tetragonal Ba₃BN₃ (space group P4/mmm), holes in the valence band | HSE06+SOC | Seebeck coefficient at 600 K (doping 1e+18 per cm³): 661 μV/K | Seebeck coefficient at 600 K (doping 1e+19 per cm³): 464 μV/K | Seebeck coefficient at 600 K (doping 1e+20 per cm³): 280 μV/K | Seebeck coefficient at 600 K (doping 1e+21 per cm³): 145 μV/K